First-principles data

ordered Sc0.2Ga0.8N in I-4m2, tetragonal by LDA => harmonic average of the effective mass of holes over crystal directions 0.729 mₑ
Pb2PtS6 in C2/m, monoclinic by r²SCAN+rVV10 => harmonic average of the effective mass of holes over crystal directions 0.396 mₑ, Voigt–Reuss–Hill shear modulus 22.30 GPa, E_VRH 56.13 GPa, Hill-averaged Poisson ratio 0.259
AgInSiSe4 in I-4, tetragonal by PBEsol => harmonic average of the effective mass of holes over crystal directions 0.353 mₑ, Voigt–Reuss–Hill shear modulus 19.18 GPa, E_VRH 48.68 GPa, C11 52.09 GPa, C12 27.54 GPa
ordered Mg0.4Zn0.6Se0.8Te0.2 in R3m, rhombohedral by PBEsol => harmonic average of the effective mass of holes over crystal directions 0.402 mₑ, Voigt–Reuss–Hill shear modulus 18.16 GPa, E_VRH 48.88 GPa, C11 84.09 GPa, C12 37.50 GPa
TiHf2O6 in P-31m, trigonal by r2SCAN => harmonic average of the effective mass of holes over crystal directions 0.820 mₑ
NaBaAgSnTe2S2 in C2, monoclinic by TASK => harmonic average of the effective mass of holes over crystal directions 1.137 mₑ
Li2CdSiSe3Te in Cm, monoclinic by TPSS (remark: doubtful) => harmonic average of the effective mass of holes over crystal directions 1.002 mₑ
KLi2P in R3m, rhombohedral by PBEsol (remark: doubtful) => harmonic average of the effective mass of holes over crystal directions 0.587 mₑ
Ba2AuP in Fm-3m, cubic by r2SCAN => harmonic average of the effective mass of holes over crystal directions 0.266 mₑ
GaBiIn2S6 in Cm, monoclinic by optB88-vdW => harmonic average of the effective mass of holes over crystal directions 0.869 mₑ
Ba3OS2 in P-3m1, trigonal by LDA => harmonic average of the effective mass of holes over crystal directions 0.622 mₑ, Voigt–Reuss–Hill shear modulus 25.64 GPa, E_VRH 66.99 GPa, C11 84.27 GPa, C12 46.30 GPa
GaAlSSe2 in Cc, monoclinic by PBEsol => harmonic average of the effective mass of holes over crystal directions 0.486 mₑ, Voigt–Reuss–Hill shear modulus 21.71 GPa, E_VRH 53.21 GPa, Hill-averaged Poisson ratio 0.226, isotropic aggregate VP 3.890 km s⁻¹